Calculated properties

r2SCAN+rVV10 predicts that Nb3Cl8 in P-3m1 has an upper limit of the phonon spectrum of 405 cm⁻¹, a first moment of the normalized phonon density of states of 219 cm⁻¹, a Debye temperature from the mean lattice vibrational frequency of 420 K, a widest gap in the phonon density of states of 16 cm⁻¹, an energy of zero-point lattice vibrations of 40.7 meV/atom and a specific heat at constant volume at 298 K of 0.440 kJ/(kg K).
HSE06 + SOC predicts that electrons in Sr3B2N4 in Pm-3m has a Seebeck coefficient at room temperature and a carrier concentration of 1e+18 cm⁻³ of -371 μV/K, a Seebeck coefficient at room temperature and a carrier concentration of 1e+19 cm⁻³ of -184 μV/K and a Seebeck coefficient at room temperature and a carrier concentration of 1e+20 cm⁻³ of -54 μV/K.
r2SCAN + SOC predicts that electrons in ZrSe3 in P21/m (remark: The undoped crystal's own electrons and holes change the coefficient by 10 μV/K or more up to 10¹⁸ per cm³ at 600 K and up to 10¹⁹ at 900 K, and the second set's often at heavier doping and lower temperature too. Those values hang on the gap, and on giving electrons and holes the same relaxation time. r2SCAN usually makes a gap too narrow. HSE06 gives these bands a gap of 0.93 eV) has a Seebeck coefficient at 900 K and a carrier concentration of 1e+18 cm⁻³ of -240 μV/K, a Seebeck coefficient at 900 K and a carrier concentration of 1e+19 cm⁻³ of -372 μV/K, a Seebeck coefficient at 900 K and a carrier concentration of 1e+20 cm⁻³ of -302 μV/K and a Seebeck coefficient at 900 K and a carrier concentration of 1e+21 cm⁻³ of -130 μV/K.
r²SCAN predicts that WC-type niobium mononitride in P-6m2 has an upper limit of the phonon spectrum of 623 cm⁻¹, a first moment of the normalized phonon density of states of 402 cm⁻¹, a Debye temperature from the mean lattice vibrational frequency of 772 K, a widest gap in the phonon density of states of 74 cm⁻¹, an energy of zero-point lattice vibrations of 74.8 meV/atom and a specific heat at constant volume at 298 K of 0.340 kJ/(kg K). In experiments on NbN (phase not stated), the Debye temperature is 309 K.
r²SCAN predicts that GaAl2(PO4)3 in C2 has an atomic volume of 13 Å³ per atom.
r²SCAN predicts that CuZn2AlSe4 in I-42m (at 600 K) has a Λ_median of heat-carrying phonons of 67 nm, a median group velocity vg of the heat carriers of 2.4 km/s and a median τ of heat-carrying phonons of 27 ps.
r²SCAN gives CaBi2O6 in P-31m (at T = 600 K) a v_median of heat carriers along the axis of largest κ of 2.1 km/s and a median τph (heat carriers, highest-κ direction) of 5.9 ps.
r²SCAN predicts that SnMoO4 in I4_1md has an atomic volume of 12 Å³ per atom.